Calculated properties

Crystal; System; Functional; Remark; In 3d5/2 core ionization energy (relative to the vacuum level of the surface with no adsorbate, calibrated using one experimental peak) [eV]
F-covered AlN(0001) (3 F per 4 topmost Al); "In atom (in C2H6In; bonded to 2 C, and to 2 F of the surface) of reacted InMe3 (split into C2H6In (on Al and F) and CH3 (on Al)), coverage 1.00 × 10¹⁴ cm⁻²"; PBEsol ΔSCF on r2SCAN+rVV10 geometries; "its lab check passed, but had no case like this; the slab has an unscreened polarization field; the slab's own field lowers the top's lines by roughly 0.55 eV against the substrate's; its calibration, in a metal, may not carry over; other products may be lower"; 451.78
clean bixbyite In2O3(111) surface; "surface In atom (bonded to 5 O; 0.9 Å below the adsorbate-free surface's top heavy atom) beside intact adsorbed MoF6, coverage 0.56 × 10¹⁴ cm⁻²"; r2SCAN ΔSCF on r2SCAN+rVV10 geometries; "its lab check passed, but had no case like this; partly dissociated, with a bond stretched by over 18%; its calibration, in a metal, may not carry over; at best metastable, as a reacted form is lower; a bond of the surface opens"; 449.43
clean (110)-oriented InP surface; "surface In atom (bonded to 3 P, and to O of the adsorbate; 0.2 Å below the adsorbate-free surface's top heavy atom) beside the adsorbed product of the step H2O → OH* + H* (H2O dissociates at a bond to H), coverage 0.68 × 10¹⁴ cm⁻²"; r2SCAN ΔSCF on r2SCAN+rVV10 geometries; "its lab check passed, but had no case like this; its calibration, in a metal, may not carry over; the product may have lower forms"; 448.87
clean amorphous Al2O3; "In atom (in C2H6In; bonded to 2 C, and to 2 O of the surface) of reacted InMe3 (split into C2H6In (on O) and CH3 (on Al)), coverage 0.90 × 10¹⁴ cm⁻²"; PBEsol ΔSCF on r2SCAN+rVV10 geometries; "its lab check passed, but had no case like this; one small patch, and a learned potential made the glass; its calibration, in a metal, may not carry over; other products may be lower"; 450.37